Computed values

r2SCAN meta-GGA run on amorphous InGaZnO4, O atom (bonded to 2 In, 1 Ga and 1 Zn; 2.68 Å from the defect) at interstitial H (charge -1; as H on metal; nearest metals Zn at 1.6 Å, Ga at 1.8 Å, Ga at 2.7 Å, In at 3.1 Å and Ga at 3.3 Å) (remark: not checked against measurements; a learned potential made the glass; usually not the lowest form at this charge; without the cell's charged background, about 0.2 eV higher per unit of positive charge; with the core hole its sign may differ) finished: initial-state O 1s binding-energy shift (relative to its element's mean in the defect-free film) = 0.08 eV, initial-state O 1s binding-energy shift (relative to the same atom without the defect) = -0.30 eV
r2SCAN+rVV10 run on low-density non-crystalline SiO2, one He atom, bottleneck of one cell, ring = 8 Si + 8 O, d(bottleneck center–nearest atom) = 2.31 Å in the unperturbed host, guest–host d_min = 2.44 Å for He···O (remark: the glass is a bond-switching model) finished: length of the hop over the barrier = 4.5 Å, largest net move of an atom of the glass in the hop over the barrier = 0.0 Å, barrier of that single hop from its shallower side (at coarser settings) = 0.13 eV, barrier of that single hop from its deeper side (at coarser settings) = 0.15 eV